Computed values

Fe₃O₄F [Cmcm, no. 63]
functional: DFT (r2SCAN)
volume: 11.8 Å3/atom

Mg₃Ga₂O₄ [R-3m, no. 166]
functional: DFT (r2SCAN)
volume: 12.0 Å3/atom